[ωB97M-V/SMD//B3LYP-D4 with no outer waters] aqueous conversion of [Co(NH3)(OH)(H2O)4]²⁺ (octahedral, singlet) to [Co(NH3)(OH)(H2O)4]²⁺ (octahedral, quintet) (remark: not checked against measurements): standard Gibbs energy change at 25 °C = 29.2 kJ/mol
[r2SCAN ΔSCF on r2SCAN+rVV10 geometries] clean Ru(0001), C atom (bonded to 2 H, C and I) of intact adsorbed EtI, adsorbed at an areal density of 0.99/nm² (remark: not checked against measurements; at best metastable, as a reacted form is lower): core-level C 1s binding-energy shift (relative to C bonded to 2 H, C and I in gaseous EtI, after adding the adsorbate-free surface's work function) = -2.68 eV, initial-state part of the C 1s shift (relative to C bonded to 2 H, C and I in gaseous EtI, after adding the adsorbate-free surface's work function) = 0.92 eV, final-state (screening) part of the C 1s shift (relative to C bonded to 2 H, C and I in gaseous EtI, after adding the adsorbate-free surface's work function) = -3.60 eV
[HSE06 on r2SCAN geometries] amorphous Ga-Zn oxide (Ga:Zn = 1:5), Zn atom (bonded to 4 O at 1.93 to 2.22 Å), defect-free, quenched sample 2 (remark: such values missed their lab check; a learned potential made the glass): quadrupole coupling C_Q of ⁶⁷Zn = 25.2 MHz
[HSE] rhombohedral TiBaO3 (R3m), substitutional C impurity at the Ba site: distance from the C atom to its nearest neighbour, O (charge +2) = 1.27 Å, displacement of the C atom from the lattice site (charge +2) = 1.77 Å, distance from the C atom to its nearest neighbour, O (charge +1) = 1.27 Å, displacement of the C atom from the lattice site (charge +1) = 1.75 Å, distance from the C atom to its nearest neighbour, O (charge 0) = 1.35 Å, displacement of the C atom from the lattice site (charge 0) = 1.36 Å
[r2SCAN+rVV10//rev-vdW-DF2] O2 on the Si-terminated (111) surface of NiSi2 (remark: the same calculation in rev-vdW-DF2 missed its lab check; some starts fell apart, so it may be short-lived): adsorption energy (negative if bound) = -1.82 eV, formation energy (against H2O(g) and H2(g)) = 3.14 eV
[RPBE//rev-vdW-DF2] Al(C2H5)I2_ads → Al(C2H5)I_ads + I_ads on aluminum-terminated Al3Ti(110) (remark: the top lies below the separated reactants or products): activation barrier from the adsorbed reactant = -0.01 eV, energy of the transition state relative to the gas-phase reactant = -0.98 eV
[transition-state theory on HSE06-D3(BJ)//r2SCAN+rVV10 with a CCSD(T) cluster correction] low-cristobalite SiO2(101) carrying 4.9 single silanol (≡Si–OH) sites per nm², etch step (*NH)2(*O)SiF + HF(g) → (*NH)2SiF2 + *OH (HF breaking the Si-O back bond; NH in place of two of the site's O neighbours), 1.63 nm² surface cell (remark: r2SCAN+rVV10 missed its lab check on barriers): log10 of the rate of crossing the barrier in s⁻¹ (from the gas at 1 Torr, per free site, 25 °C) = -20.1, log10 of the rate of crossing the barrier in s⁻¹ (from the gas at 1 Torr, per free site, 250 °C) = -10.5, log10 of the rate of crossing the barrier in s⁻¹ (from the gas at 1 Torr, per free site, 600 °C) = -5.4, log10 of the rate constant of crossing the barrier in s⁻¹ (from the adsorbed state, 25 °C) = -19.8, log10 of the rate constant of crossing the barrier in s⁻¹ (from the adsorbed state, 250 °C) = -6.2, log10 of the rate constant of crossing the barrier in s⁻¹ (from the adsorbed state, 600 °C) = 1.0
[r2SCAN+rVV10] MoCl5 on hydroxylated m-HfO2 (-111) with 2.3 on-top OH, 2.3 bridging OH and 2.3 co-adsorbed H2O molecules per nm², molecular adsorbate, areal density 0.76 nm⁻² (remark: partly dissociated, with a bond stretched by over 18%; a bond of the surface opens): shortest bond from adsorbate Cl to surface Hf = 2.73 Å, shortest bond from adsorbate Mo to surface O = 1.74 Å, shortest hydrogen bond (O-H···Cl, from the surface's H to the acceptor) = 2.16 Å, largest change in Mo-Cl bond length on adsorption = 0.413 Å
[r²SCAN] a-InGaZnO4 obtained at a quenching rate of 3 K ps⁻¹, O atom (bonded to 1 In, 1 Ga and 2 Zn; to 1 In and 3 Zn without the defect; 2.91 Å from the defect) at an O vacancy holding one H (charge -1; as H on metal; the missing O was bonded to 2 In, 1 Ga and 1 Zn; nearest metals In at 1.3 Å, In at 2.1 Å, Ga at 2.3 Å, Zn at 2.7 Å and Ga at 3.4 Å) (remark: not checked against measurements; a learned potential made the glass; metals trap two of the electrons, and in HSE06 such forms are almost never as stable as charge +1; without the cell's charged background, about 0.2 eV higher per unit of positive charge; with the core hole its sign may differ): initial-state O 1s binding-energy shift (relative to its element's mean in the defect-free film) = -0.16 eV, initial-state O 1s binding-energy shift (relative to the same atom without the defect) = 0.04 eV
[optB88-vdW//rev-vdW-DF2] the reaction Al(iPr-amd)Cl* → AlCl* + iPr-amd* on Al-terminated θ-CuAl2(001), iPr-amd: N,N'-diisopropylacetamidinate (remark: the same calculation in rev-vdW-DF2 missed its lab check): activation barrier from the adsorbed reactant = 0.88 eV
[HSE06-D3(BJ)//r2SCAN+rVV10] bare Si0.5Ge0.5(100) in the p(2×2) buckled-dimer reconstruction, reaction SiH4 → SiH3* + H*, 1.22 nm² supercell (remark: not checked against measurements; one random arrangement of the alloy): reaction energy (from the separated reactants to the adsorbed products) = -1.95 eV
[HSE] cubic SrTiO3 (Pm-3m), P on Sr's site (remark: this charge state isn't settled): distance from the P atom to its nearest neighbour, O (charge +3) = 1.50 Å, displacement of the P atom from the lattice site (charge +3) = 1.10 Å, distance from the P atom to its nearest neighbour, O (charge +1) = 1.66 Å, displacement of the P atom from the lattice site (charge +1) = 1.01 Å
[LAK on r2SCAN geometries] amorphous phase of In-Ga-Zn-O with 2:1:2 cation stoichiometry, Ga atom (bonded to 5 O at 1.81 to 2.13 Å), melt-quench model no. 2, without defects (remark: such values missed their lab check; a learned potential made the glass): quadrupole coupling C_Q of ⁷¹Ga = 24.3 MHz
[HSE] 4H-SiC (P63mc), F on C's site next to interstitial F, 4H polytype, charge +1, spin 1/2, on the quasi-cubic site of C, about C1 symmetry, nucleus: Si with 1 F at 1.80 Å and 3 C at 1.83 to 1.85 Å, 3.63 Å from the atom with the most spin (remark: probably depends on the cell's size; the isotropic part lacks core polarization): isotropic ²⁹Si hyperfine coupling a = -36.1 MHz, axial ²⁹Si hyperfine coupling b (A∥ = a + 2b) = -17.8 MHz
[r2SCAN+rVV10 on r2SCAN geometries] (0001) facet of a graphite crystal, one impact of a neutral 30 eV Ar atom, incident along the normal, on a line that passes 0.70 Å from C at the top and 0.72 Å from C at the top, slab at 0 K, at the moment of the greatest force on the projectile (remark: not checked against measurements; one trajectory, not a mean): potential energy (relative to the slab at rest and the projectile far away) = 15.17 eV
[r2SCAN-D4//ωB97X-D3(BJ)] O⁻ production by DEA to gas-phase TiOBr with TiBr as the neutral fragment (remark: not checked against measurements): thermochemical threshold energy at 0 K = 5.59 eV
[LAK + Boltzmann transport with a constant mean free path] D024 Ni3Ti, after r2SCAN structural relaxation (remark: the same calculation in r2SCAN missed its lab check; a component's sign depends on the scattering that is assumed): ordinary weak-field Hall coefficient at 295 K (negative if electron-like) (field along a) = -8.41 ×10⁻¹⁰ m³/C, ordinary weak-field Hall coefficient at 295 K (negative if electron-like) (field along c) = 36.0 ×10⁻¹⁰ m³/C, ordinary weak-field Hall coefficient at 295 K (negative if electron-like) (averaged over directions) = 6.38 ×10⁻¹⁰ m³/C
[optB86b-vdW on r2SCAN geometries] VN (P-6m2), substitutional Ru impurity at the N site, chemical potentials bounded by the elemental phases or spontaneous vacancy formation, competing compounds not considered (remark: not checked against measurements): solution energy (V-rich, Ru from bulk Ru) = 7.00 eV, solution energy (N-rich, Ru from bulk Ru) = 9.73 eV
[LAK] NiZrSi (Pnma), after r2SCAN structural relaxation, unit cell with b < a < c: mean Fermi velocity = 2.85 ×10⁵ m/s
[PBE0-D3(BJ)//ωB97X-D3(BJ)] Cl⁻ production by DEA to gas-phase CrOCl3 with CrOCl2 as the neutral fragment (remark: not checked against measurements): thermochemical threshold energy at 0 K = -1.37 eV
[GGA-PBEsol] Si substituting for Mo at the coincidence interface of tetragonal MoSi2(110) with N-terminated wurtzite AlN(000-1), antisite coverage of 1 per 0.71 nm², lattice matching 4:9 (surface cells), θ = 0.1°, ε(AlN) = -2.8%, -3.1% (remark: the same calculation in r2SCAN missed its lab check; an idealized interface, with no sites tried inside the AlN; the conductor would break within itself first; the fracture surfaces are metastable; includes a transfer of charge that parted faces wouldn't have): Rice-Wang change in the work of separation per antisite atom (negative if embrittling) (antisite atom on the AlN fracture surface) = -6.12 eV
[PBEsol on r2SCAN+rVV10 geometries] TiO2 (anatase, 8 f.u. cell, 1 Sn in place of Ti), (001) thin film, 0% in-plane biaxial strain, P-42m, ideal anatase cell setting with a ≤ b (remark: this method missed its lab check): optical permittivity along a = 6.40, optical permittivity along b = 6.40, optical permittivity along c = 5.94
[ωB97M-V//r2SCAN+rVV10] Si(100)-(2×1), with one H on each dimer atom, reaction [C4H9O3P]H* + HfCl4 → [C4H9O3P]HfCl3* + HCl at a full inhibitor layer of butylphosphonic acid (bound by BuPO3H2 + H* → PC4H10O3* + H2; 5.1 per nm²), 1.18 nm² cell (remark: not checked against measurements; a chelated product may be lower): reaction energy (from the separated reactants to the separated products) = 1.61 eV
[LC-ωPBE-D3(BJ)/SMD//B3LYP-D4] Si-H bond oxidation by H2O2 in water (SiGe cluster model SiH2(GeH3)-H), microsolvated by 3 additional H2O, c(etchant) = 1 mol/L, oxidation in multiple steps (remark: this method missed its lab check; in ωB97M-V/SMD it lies below a neighboring minimum, so is no barrier from that side): Gibbs energy of the first transition state relative to the separated reactants (Si-O forms and 2 H transfers, 25 °C) = 102.7 kJ/mol